Zr4TiC5 (C2/m), Hf substituting for Zr (site 1 of 2), 1 in 12
functional: HSE
density of electronic states g(E) within roughly 0.4 eV on either side of the Fermi level: 0.110 states/eV per atom

CrCoGe (P6_3/mmc, hexagonal), Si atom occupying a Ge lattice site, 1 out of 12
functional: TM
density of electronic states g(E) within roughly 0.4 eV on either side of the Fermi level: 0.762 states/eV per atom
DOS spin polarization near EF: 1.24 %
total spin magnetic moment of the cell: 35.29 μB
largest atomic spin magnetic moment: 2.462 μB

KHTe (P1), Se substituting for Te (3-fold site), 16.7% Se
functional: DFT-LDA
calculated ε(lowest unoccupied) − ε(highest occupied): 0.059 eV

A15 Cr3Ge, Pt atom occupying a Ge lattice site, 1 out of 8
functional: optB88-vdW
density of electronic states g(E) within roughly 0.4 eV on either side of the Fermi level: 0.796 states/eV per atom

CoPd4Ni4 (I4/mmm, tetragonal)
functional: r2SCAN+rVV10
net magnetic moment μ: 0.74 μB/atom

YZnGe (P6_3/mmc, hexagonal), Cu atom occupying a Zn lattice site, 1 out of 12
functional: r²SCAN
cell length a: 4.182 Å
c-axis lattice parameter: 15.90 Å
avg. dopant–NN distance (3 neighbors): 2.425 Å
volume change per atom: -0.297 %

ZrPd5Ag2 (I4/mmm, tetragonal), (100) surface, 6.0 Å thick
functional: r²SCAN
density of electronic states g(E) within roughly 0.2 eV on either side of the Fermi level: 0.493 states/eV per atom

Li3CuCl4 (R3m, rhombohedral), neutral vacancy on the Cl sublattice (site 3 of 4), 32-atom supercell, elemental reference states
functional: HSE
remark: doubtful: it includes the strain energy of another functional's geometry
energy of formation: 4.79 eV

In4GaAs2Sb3 (Imm2, orthorhombic), (010) surface, 8.9 Å thick
functional: HSE
remark: doubtful: it includes the strain energy of another functional's geometry
surface formation energy: 0.45 J/m^2

TiNb2Cu (P4mm)
functional: r²SCAN
density of electronic states g(E) within roughly 0.2 eV on either side of the Fermi level: 0.899 states/eV per atom
mean Fermi velocity ⟨vF⟩: 3.570 10⁵ m/s

Zn8S3Se5 (R3m, rhombohedral), neutral vacancy on the S sublattice (site 1 of 3), 48-atom supercell, elemental reference states
functional: r2SCAN+rVV10
remark: doubtful: it includes the strain energy of another functional's geometry
energy of formation: 4.39 eV

PrAlGe (I4_1md, tetragonal)
functional: MACE-MPA-0 (machine-learned potential)
formation energy: -0.69 eV atom⁻¹